With DFT (PBEsol), we obtain for Ta3WCr8 [P3m1] a density of states within about 0.4 eV of the Fermi energy of 1.132 states/eV per atom.
With r2SCAN meta-GGA, we obtain for Mo₃WS₆ [Pm] a theoretical E_gap of 0.00 eV.
Calculations on Pd₄Ni₅ [I4/mmm] with HSE06 hybrid DFT yield a magnetic moment per atom of 0.58 μB per atom.
With r2SCAN meta-GGA, we obtain for the neutral Hf vacancy (VHf) in HfPd₂Si₂ [I4/mmm] (25-atom supercell) a density of states within about 0.4 eV of the Fermi energy of 0.495 states/eV per atom.